{"compound": "Sr3MgAs6O18I2", "space_group": "P3", "method": "r²SCAN+rVV10", "net moment [μB per atom]": 0.00}
{"compound": "WSi3", "space_group": "I4/mmm", "method": "r2SCAN", "net moment [μB per atom]": 0.00}